Computed values

formula  symmetry  method  interband contribution to ε2 at 3 eV  interband contribution to ε2 at 5 eV
V6AuAl  Pm-3  DFT (r2SCAN)  19  7.6